Computed values

We ran DFT-LDA on monolayer AlInSeTe2 in the α-In2Se3 structure (bottom to top: Te-Al-Se-In-Te) (reversed form, fourfold metal above, in the cell of the polar form with fourfold metal below) (remark: not checked against measurements) and found that its electrostatic potential step (vacuum above minus below) is 1.260 V.
When monolayer GaSe-type AlSe on a polar monolayer of CuInP2Se6 (√3×√3 on 1×1 cells, rotated by 30°, the polar layer strained to fit, the polar layer's dipole towards GaSe-type AlSe, which lies on its side with the Cu) is calculated with rev-vdW-DF2 (remark: not checked against measurements), the electrostatic potential step (vacuum above minus below) is 0.318 V.
We ran HSE06-D3(BJ) on r2SCAN+rVV10 geometries on the HfSe2 monolayer supported on a polar α-In2Se3-like In2Te3 monolayer (commensurate 2×2/√3×√3 heterobilayer, twist angle 30°, strain applied to the polar layer, whose dipole points at HfSe2 on its 4-fold coordinated face) (remark: not checked against measurements) and found that its electrostatic potential step (vacuum above minus below) is 0.975 V.
When monolayer GaSe-type InS on a polar monolayer of α-In2Se3-type Ga2Se3 (1×1 on 1×1 cells, the polar layer strained to fit, the polar layer's dipole away from GaSe-type InS, which lies on its sixfold side) is calculated with rev-vdW-DF2 (remark: not checked against measurements), the electrostatic potential step (vacuum above minus below) is -1.012 V.
We ran rev-vdW-DF2 on the PtS2 monolayer supported on a polar α-In2Se3-like Al2Te3 monolayer (commensurate 2×2/√3×√3 heterobilayer, twist angle 30°, strain applied to the polar layer, whose dipole points at PtS2 on its 4-fold coordinated face) (remark: not checked against measurements; rough, as the gap is nearly or fully closed) and found that its electrostatic potential step (vacuum above minus below) is 0.885 V.
When monolayer SnS2 on a polar monolayer of α-In2Se3-type Ga2Se3 (1×1 on 1×1 cells, the polar layer strained to fit, the polar layer's dipole towards SnS2, which lies on its fourfold side) is calculated with r2SCAN+rVV10 (remark: not checked against measurements; rough, as the gap is nearly or fully closed), the electrostatic potential step (vacuum above minus below) is 0.899 V.
We ran optB86b-vdW on the HfSe2 monolayer supported on a polar α-In2Se3-like Ga2Se3 monolayer (1×1-on-1×1 interface, polar layer strained to the common lattice, its dipole oriented away from the HfSe2 adjoining its hexacoordinate side) (remark: not checked against measurements) and found that its electrostatic potential step (vacuum above minus below) is -1.130 V.